Simulation summary

When BSb (F-43m) (on the r2SCAN structure) is calculated with DD-r2SCANH with spin-orbit coupling, the calculated direct band gap is 3.05 eV.
We ran B3LYP on EuSe2 (I4/mcm) and found that its calculated direct band gap is 1.88 eV.
When Pb3(B3O7)(NO3) (Pnma) is calculated with MS2, the calculated direct band gap is 3.35 eV.
When Ba2BiInSe5 (Cmc21) (on the r2SCAN+rVV10 structure) is calculated with an optimally tuned hybrid with spin-orbit coupling, the calculated direct band gap is 2.18 eV.